SnSi9 in I-4
functional: DFT (PBEsol)
bulk modulus B0: 86 GPa

Cu2HgGeSe2Te2 in Fmm2, ε_biax = -0.8% in the (010) plane
functional: DFT (r2SCAN)
electronic density of states near the Fermi level (within about 0.2 eV): 0.064 states/eV per atom
strain energy: 1.032 meV atom⁻¹
average of the two in-plane principal stresses (tension taken as positive): -0.818 GPa

Ta4Te5Se3 in Cm
functional: HSEsol
theoretical band gap: 0.00 eV

Zr2AgAl in Pmm2
functional: hybrid DFT (HSE06)
theoretical band gap: 0.00 eV

SrTl2O2 in R-3m
functional: r2SCAN+D3(BJ)
me*: 0.26 mₑ

InGa2AlSb2As2 in Cm
functional: mBEEF
remark: doubtful: the cell isn't fully relaxed
theoretical direct gap Eg,dir: 0.484 eV

wurtzite BeO in P63mc, sheared by +1.8% between the [0001] and [1-100] axes
functional: PET-OMAD-S (machine-learned potential)
lattice thermal conductivity (κxx + κyy + κzz)/3 at room temperature: 321.2 W m-1 K-1
phonon thermal conductivity perpendicular to the c-axis at room temperature: 321.3 W m-1 K-1
c-axis component of the lattice thermal conductivity tensor at room temperature: 320.9 W m-1 K-1
mean κ_lat of the monoisotopic crystal at room temperature: 327.3 W m-1 K-1
observed: unstrained BeO (P63mc): thermal conductivity = 250 W/(m K) (substrate); unstrained BeO (bromellite, P63mc): thermal conductivity = 370 W/(m K) (in the basal plane); unstrained BeO (wurtzite, P63mc): thermal conductivity = 250 W/(m K) (ceramic)

TiAlC in P4/nmm
functional: DFT (r2SCAN)
volumetric mass density: 3.951 g/cm3
⟨dNN⟩: 2.006 Å
cell parameter a: 3.099 Å
unit cell dimension c: 7.605 Å
mean bond length between the Ti site and its 5 nearest neighbours: 2.167 Å

CoPt4Ni in P4/mmm, +0.75% axial strain in the [100] direction
functional: HISS
electronic density of states near the Fermi level (within about 0.2 eV): 0.315 states/eV per atom
electron spin polarization in an energy window around EF: -13.86 %
maximum atom-resolved spin moment: 2.510 μB
strain energy: 0.810 meV atom⁻¹
uniaxial stress (tension positive): 2.376 GPa

Nb2PdSi2 in Immm, +1.5% axial strain in the [100] direction
functional: WC
electronic density of states near the Fermi level (within about 0.2 eV): 0.336 states/eV per atom
strain energy: 2.306 meV atom⁻¹
uniaxial stress (tension positive): 3.362 GPa

Ca2LaLu in P4mm
functional: PET-OMat-S (machine-learned potential)
atomic volume: 37.4 Å³/atom

TiNb5 in C2/m
functional: BLYP
atomic volume: 18.6 Å³/atom

Ni2Ga2Al in P-3m1
functional: DFT (r2SCAN)
formation energy from the elements: -0.51 eV/atom

Sr2MnO2Cl2 in I4/mmm, +1.6% [001] uniaxial strain, lateral dimensions fixed
functional: PBEsol+SOC
electronic density of states near the Fermi level (within about 0.2 eV): 0.303 states/eV per atom
maximum atom-resolved spin moment: 4.078 μB
largest orbital moment magnitude on any atom: 0.008 μB

Ba2AgCuTe2F2 in P-4m2, at a pressure of 2 GPa
functional: DFT (PBEsol)
theoretical direct gap Eg,dir: 1.241 eV

LaAuSe2 in Pnnm, ε_biax = -3% in the (010) plane
functional: hybrid DFT (HSE06)
lowest zone-center optical phonon frequency (negative if imaginary): 22.88 cm⁻¹

MoP in P-6m2, ε_biax = -1% in the (11-20) plane
functional: HISS
lowest zone-center optical phonon frequency (negative if imaginary): 444.5 cm⁻¹

Sr2SH2 in I4/mmm
functional: N12
elastic constant C33: 91.57 GPa
elastic constant C44: 11.14 GPa
Poisson's ratio (Voigt–Reuss–Hill average): 0.300
aggregate compressional wave velocity VP: 4.428 km s⁻¹
transverse acoustic velocity vT in polycrystalline form: 2.366 km s⁻¹
elastic Debye temperature θD: 298.5 K

NaAlO2 in I-42d, keeping the NaGaO2 lattice
functional: hybrid DFT (HSE06)
lowest zone-center optical phonon frequency (negative if imaginary): 108.6 cm⁻¹

MgLa2SiO6 in I4/m
functional: DFT (r2SCAN)
lowest zone-center optical phonon frequency (negative if imaginary): -37.72 cm⁻¹
average electronic part of the relative permittivity: 4.372
polarization-averaged long-wavelength refractive index: 2.091
birefringence (ne − no): 0.030

chalcopyrite ZnGeSb2 in I-42d
functional: PET-OMAD-S+D3(BJ) (machine-learned potential)
bulk modulus B0: 55 GPa

BS in Fmm2
functional: r2SCANh
theoretical direct gap Eg,dir: 4.141 eV

RaPbWO6 in P312
functional: r2SCAN+rVV10
atomic volume: 16.8 Å³/atom

BaSr3Zn2 in P4mm
functional: r2SCAN+SOC
electronic density of states near the Fermi level (within about 0.2 eV): 0.825 states/eV per atom